First-principles data

## γ′-AlCu3
OFR2 results
electronic DOS in a window of about ±0.4 eV centered on the Fermi energy: 0.307 states/eV per atom

## ordered Hf2CrZn0.5Cd0.5 [Pmmm, orthorhombic], 1 + 1 superlattice
r2SCAN+rVV10 results
V/N: 18 Å3/atom

## CaMgSn2O6 [C2/m], 2 + 2 superlattice
SevenNet-0+D3(BJ) (machine-learned potential) results
V/N: 12 Å3/atom

## ZnNiSc [Imma, orthorhombic]
MACE-MPA-0 (machine-learned potential) results
V/N: 15 Å3/atom

## MgCaSrBa [Pmm2, orthorhombic], 3 + 3 superlattice
MACE-MPA-0 (machine-learned potential) results
E_f: 0.0 eV atom⁻¹

## RhRuHf2 [P4/mmm, tetragonal], 1 + 1 superlattice
DFT-PBEsol results
V/N: 17 Å3/atom

## ordered Mg0.75Zn0.25Se [P-43m, cubic]
GW (G₀W₀@PBEsol) results
strong-absorption edge at α = 10 × 10⁴ cm⁻¹: 4.386 eV
reflectivity at 589 nm: 14.36 %
refractive index at 589 nm: 2.220
k (589 nm): 0.000
refractive index at 193 nm: 2.870
k (193 nm): 1.470

## Cu2Co8WTa [P-4m2, tetragonal], 2 + 2 superlattice
PBEsol+DMFT results
largest local d moment surviving at long times in the paramagnet: 0.409 μ_B
largest instantaneous d-shell magnetic moment: 1.492 μ_B
quasiparticle mass renormalisation: 1.621

## AgCdY2 [Fm-3m, cubic]
PET-OMAD-S (machine-learned potential) results
VRH Poisson's ratio: 0.345
vL (polycrystal): 3.669 km/s
aggregate shear-wave velocity VS: 1.786 km/s
Debye characteristic temperature from elastic data: 207.1 K

## LaCmCl6 [P-6, hexagonal]
PBEsol+SOC results
magnetization M: 0.8 μB per atom

## BaMgO4 [C2]
DFT-r2SCAN results
electron effective mass m*: 1.23 m_0

## dichromium carbide (Cr2C) [I4/mcm, tetragonal]
r2SCAN+rVV10 results
electronic DOS in a window of about ±0.4 eV centered on the Fermi energy: 0.797 states/eV per atom

## SnTiS4 [P-4m2, tetragonal], 2 + 2 superlattice
PET-OMat-S (machine-learned potential) results
incompressibility: 40 GPa

## ordered Mg0.75Zn0.25S [P-43m, cubic]
DFT-HSE06 results
unit-cell parameter a: 5.599 Å
theoretical density: 2.521 g/cm^3
mean distance to the closest neighbouring atom: 2.399 Å
average distance d_avg from S to the 4 nearest atoms: 2.425 Å

## ordered Ta0.5Nb0.5Te2 [P3m1, trigonal], 2 + 2 superlattice
HSE06+D3(BJ) results
electronic DOS in a window of about ±0.4 eV centered on the Fermi energy: 0.638 states/eV per atom

## metallic silver (Ag) [Im-3m, cubic]
sX-LDA results
theoretical bandgap: 0.0 eV
measured: Ag (phase not stated): band gap = 0 eV (a metal, no gap)